DFT results

With GGA-PBEsol, we obtain for the band of the Mo-F stretch of F bonded to Mo (one mode per cell) at the reacting site after the step O-MoF5* + H2O → O-MoF4(OH)* + HF (earlier: MoF6 binds at O-H and loses F as HF) on hydroxylated α-Al2O3(0001), with 15.3 bridging OH per nm² (1.4 nm² cell) (remark: not checked against measurements; the product may have lower forms; rough, from few k-points) an IR band intensity per simulation cell (sum over both field directions parallel to the surface) of 160 km/mol.
Calculations on the band of the antisymmetric N-C stretch of CH3 bonded to N (mixed with the rock of CH3 bonded to N; one mode per cell) at the reacting site after the step O-H* + SiMe3(NMe2) → O-SiMe2(NMe2)* + CH4 on OH-terminated amorphous SiO2 (4.1 OH nm⁻²) (in-plane cell area of 1.5 nm²) with r2SCAN+rVV10 (remark: not checked against measurements; one small patch, and a learned potential made the glass; noisy force constants; the product may have lower forms) yield an I_IR per cell (E ⊥ surface) of 8.3 km/mol.